Q: What does DD-RSH-CAM give for Ta_{Zn} in ordered Mg₀.₂₅Zn₀.₇₅Se [P4̄3m, #215] (alloy with an ordered atomic arrangement)?
A: The distance from the Ta atom to its nearest neighbour, Se (charge 0) is 2.51 Å and the displacement of the Ta atom from the lattice site (charge 0) is 0.39 Å.

Task: estimate the r2SCAN+rVV10 result for Taᵢ in As₂Se₃ [C2/m, #12].
Answer: distance from the Ta atom to its nearest neighbour, Se (charge +4) 2.48 Å